Computed values

compound, space group, system, theory, remark, substitution energy [eV]
natrochalcite-type NaH3Co2Mo2O10, -, "Ga_{Co}, 1/4 substitution", r2SCAN+rVV10, -, -0.98
D019 AlTi3, -, "Ag_{Al}, 1/6 substitution", LAK, doubtful: it includes the strain energy of another functional's geometry, 2.27
LaCu2Sb2S2O4, Fmmm, "Zn substituting for Cu, 1 in 6", r2SCAN+rVV10, -, -1.02
pyrite IrO2, -, "N_{O}, 1/16 substitution", TM, doubtful: it includes the strain energy of another functional's geometry, 1.89
GaAl2N3 (gallium aluminum nitride), P4/nmm, "P_{N} (next to 5 Al and 1 Ga), 1/24 substitution", MACE-MPA-0+D3(BJ) (machine-learned potential), -, 4.82
hexagonal GaTe, -, "Ge_{Te}, 1/16 substitution", DFT (LDA), doubtful: it includes the strain energy of another functional's geometry, 1.64
MnIn2TeO8, Cmmm, "Cd_{In}, 1/4 substitution", BEEF-vdW, -, 2.44
M-type GdTaO4, C2/c, "La substituting for Ta, 1 in 4", BEEF-vdW, doubtful: it includes the strain energy of another functional's geometry, 3.71
Mg3Pt4Zn, C2/m, "In substituting for Mg (next to 8 Pt and 4 Zn), 1 in 12", DFT-r2SCAN, -, 0.82
Al2Ga4N3P3, P2, "Sn_{P} (next to 4 Ga), 1/6 substitution", DFT-PBEsol, -, 2.52
Co2AlSi2 (cobalt aluminum silicide), P-3m1, "Ir_{Co}, 1/18 substitution", DFT-PBEsol, -, 0.27
intermetallic NbNiSn, P6_3/mmc, "In_{Sn}, 1/12 substitution", r2SCAN+SOC, doubtful: it includes the strain energy of another functional's geometry, 0.20
CaRuCoSi2 (calcium ruthenium cobalt silicide), I-4m2, "Ni_{Co}, 1/5 substitution", DFT-r2SCAN, -, -0.47
Sr2MgRhO6 (strontium magnesium rhodium oxide), R-3, "Na_{Sr}, 1/6 substitution", DFT-r2SCAN, not the ground state; doubtful, 5.00
SnMo3S6Se2, P3m1, "Al_{Sn}, 1/4 substitution", MACE-MPA-0 (machine-learned potential), doubtful: it includes the strain energy of another functional's geometry, -2.44
CsCl-type InRh, Pm-3m, "Na_{Rh}, 1/16 substitution", GAM, -, 2.46
Nb5Se4, I4/m, "N substituting for Se, 1 in 12", rev-vdW-DF2, doubtful: it includes the strain energy of another functional's geometry, 0.60
InSb-IV, Cmcm, "Ru substituting for In (site 1 of 2), 1 in 12", SG4, doubtful: it includes the strain energy of another functional's geometry, 1.23
K2PbZrSe4, P2/m, "Ag substituting for K (site 1 of 2), 1 in 8", DFT-HSE06, doubtful: it includes the strain energy of another functional's geometry, 2.47
intermetallic Zr2TiGa2, C2/m, "Mo_{Ti}, 1/7 substitution", PET-OMat-S (machine-learned potential), -, 0.43
Bi3S4 (bismuth sulfide), R-3m, "P_{S} (3-fold site), 1/16 substitution", r2SCAN+D3(BJ), -, 0.58
YAu2Al4Si (yttrium gold aluminum silicide), P4/nmm, "In_{Au} (5-fold site), 1/8 substitution", PET-OMAD-S (machine-learned potential), -, 2.40
YAlO3, Pnma, "Ta substituting for Y, 1 in 8", DFT-HSE06, -, 6.57
Y3CuSiS7, P63, "Te substituting for S (site 1 of 3), 1 in 28", PET-OMat-S (machine-learned potential), -, 1.62
ordered Sn0.375Ge0.625Se0.25Te0.75, Cm, "I_{Te} (site 1 of 6), 1/18 substitution", MS1, doubtful: it includes the strain energy of another functional's geometry, 0.62
ramsdellite TiO2, Pnma, "P_{O} (site 1 of 2), 1/16 substitution", MACE-MPA-0 (machine-learned potential), -, 6.51
ZnGeO3, Pnma, "Si_{Ge}, 1/8 substitution", WC, doubtful: it includes the strain energy of another functional's geometry, -3.09
Ca2Rh4NiB4 (calcium rhodium nickel boride), Fmmm, "Zr_{Ca}, 1/8 substitution", DFT-HSE06, -, 0.64
CsMg4Bi3, P4/mmm, "In substituting for Mg, 1 in 16", DFT-PBEsol, "doubtful: the k-mesh, or the interpolation on it, may be too coarse", 0.84
SiTe2, -, "Sb_{Si} in a sheet, 1/8 substitution", BLYP, doubtful: it includes the strain energy of another functional's geometry, 0.55
intermetallic SrCa2Zn2, C2/m, "Ba_{Sr}, 1/5 substitution", PET-MAD-S 1.6 (machine-learned potential), -, 0.03
Ba2LaNbO6 (barium lanthanum niobium oxide), R-3, "Mo_{Nb}, 1/4 substitution", DFT-HSE06, doubtful: it includes the strain energy of another functional's geometry, 3.46